| formula | case | method | remark | Bader charge of the reacting C atom at the transition state [e] |
|---|---|---|---|---|
| clean Ru(0001) | reaction Ru(chd)(CO)3 → Ru(chd)(CO)2* + CO* (Ru(chd)(CO)3 = tricarbonyl(1,3-cyclohexadiene)ruthenium) at a full inhibitor layer of butanal (bound by butanal → C4H7O* + ½ H2; 3.8 per nm²), less one molecule per cell,, simulation cell cross-section 1.57 nm² | r2SCAN+rVV10 | the inhibitors move aside, over an unknown barrier | 0.59 |